Computed values

Q: What does DFT (PBEsol) give for α-VNaO3 in C2/c, no. 15?
A: The minimum interatomic distance is 1.635 Å.

Q: What does DFT (PBE) give for PbSnSTe in Cm, no. 8?
A: The minimum interatomic distance is 2.879 Å.

Task: estimate the DFT (PBEsol) result for BiSb3SeTe5 in Cm.
Answer: minimum interatomic distance 2.804 Å

Q: What does DFT (r2SCAN) give for Sn4Ni3 in C2/m, no. 12?
A: The minimum interatomic distance is 2.535 Å.